{"formula": "In3Sc4N7", "sg": "C2/m, No. 12", "case": "point defect Va_{In}[0] (site 2 of 2), 42-atom supercell, elemental reference states", "xc": "PBEsol", "remark": "doubtful", "formation energy E_f [eV]": 4.33}
{"formula": "NbSSe", "sg": "R3m, No. 160", "xc": "GFN1-xTB (tight binding)", "density of states N(E) averaged over approximately EF ± 0.4 eV [states/eV per atom]": 1.041}
{"formula": "Al3ScN4", "sg": "Pmm2, No. 25", "case": "point defect Si_{Al} (site 1 of 2), with 8.33% silicon", "xc": "revTPSS", "calculated largest energy gap near the Fermi level [eV]": 2.385, "calculated electronic gap between occupied and empty levels [eV]": 0.000}
{"formula": "GeCr2SiSe6", "sg": "R3, No. 146", "case": "two-dimensional crystal, layer count 2", "xc": "HSEsol", "remark": "doubtful", "VBM depth below vacuum [eV]": 6.27}
{"formula": "WS2", "case": "neutral S-on-W antisite in a sheet, 36-atom cell", "xc": "PBE", "VBM depth below vacuum [eV]": 5.28}
{"formula": "BiAsSb2S6", "sg": "Cm", "xc": "GLLB-SC", "hole effective mass (harmonic mean over directions) [mₑ]": 1.093}
{"formula": "cubic elpasolite YNaCs2F6", "case": "point defect S_{F}, with 8.33% sulfur", "xc": "r2SCAN", "avg. dopant–NN distance (2 neighbors) [angstrom]": 2.683, "volume change per atom [%]": 8.613}
{"formula": "Mg2ZnCuO4", "sg": "Pm", "xc": "HSEsol", "net spin moment [μ_B/atom]": 0.12}
{"formula": "Sn3Cu2Ag2Ni8Sb", "sg": "I4/mmm, No. 139", "xc": "LDA", "volume [Å^3/atom]": 13.2}
{"formula": "InAlAsBi", "sg": "R3m, No. 160", "xc": "PET-OMAD-S (machine-learned potential)", "formation enthalpy [eV per atom]": -0.07}
{"formula": "ZnGeCSe", "sg": "I2_12_12_1, No. 24", "xc": "PBEsol", "unit-cell parameter a [angstrom]": 4.918, "b [angstrom]": 5.102, "lattice constant c [angstrom]": 10.61}
{"formula": "NiPdGe", "sg": "Amm2, No. 38", "case": "(010) surface, t_film = 22.2 Å", "xc": "r2SCAN", "remark": "doubtful: it includes the strain energy of another functional's geometry", "surface energy σ [J/m^2]": 1.71}